DFT results

| Formula | Symmetry | Case | Theory | Remark | QTAIM charge of the Cl atom with the defect in the +2 charge state [e] |
|---|---|---|---|---|---|
| cubic lanthanum(III) oxide | Ia$\bar{3}$ | point defect Cl$_{i}$ | r2SCAN | this charge state isn't settled | 0.08 |